Simulation summary

HSE06 + SOC gives electrons in Nb2FePdSn2 (space group I-42d) a Seebeck coefficient α for a doping density of 1e+18/cm³ at 600 K of -622 uV/K, a Seebeck coefficient α for a doping density of 1e+19/cm³ at 600 K of -434 uV/K, a Seebeck coefficient α for a doping density of 1e+20/cm³ at 600 K of -242 uV/K and a Seebeck coefficient α for a doping density of 1e+21/cm³ at 600 K of -97 uV/K. r2SCAN + SOC predicts that positive charge carriers (holes) in NbOF3 (space group Cmcm, orthorhombic) has a Seebeck coefficient α for a doping density of 1e+18/cm³ at 600 K of 732 uV/K, a Seebeck coefficient α for a doping density of 1e+19/cm³ at 600 K of 533 uV/K, a Seebeck coefficient α for a doping density of 1e+20/cm³ at 600 K of 336 uV/K and a Seebeck coefficient α for a doping density of 1e+21/cm³ at 600 K of 146 uV/K. r2SCAN + SOC predicts that electron carriers in Sc2Ir5SiB2 (space group P4/mbm, tetragonal) (remark: The undoped crystal's own electrons and holes change the coefficient by 10 μV/K or more up to 10²¹ per cm³ at 300 K, up to 10²¹ at 600 K and up to 10²¹ at 900 K, and the second set's often at heavier doping and lower temperature too. Those values hang on the overlap, and on giving electrons and holes the same relaxation time. r2SCAN can close a real gap. HSE06 gives these bands no gap) has a Seebeck coefficient α for a doping density of 1e+18/cm³ at 600 K of -38 uV/K, a Seebeck coefficient α for a doping density of 1e+19/cm³ at 600 K of -38 uV/K, a Seebeck coefficient α for a doping density of 1e+20/cm³ at 600 K of -37 uV/K and a Seebeck coefficient α for a doping density of 1e+21/cm³ at 600 K of -29 uV/K. HSE06 + SOC predicts that electron carriers in monoclinic AlNbO4 has a Seebeck coefficient α for a doping density of 1e+18/cm³ at 600 K of -699 uV/K, a Seebeck coefficient α for a doping density of 1e+19/cm³ at 600 K of -501 uV/K, a Seebeck coefficient α for a doping density of 1e+20/cm³ at 600 K of -305 uV/K and a Seebeck coefficient α for a doping density of 1e+21/cm³ at 600 K of -127 uV/K.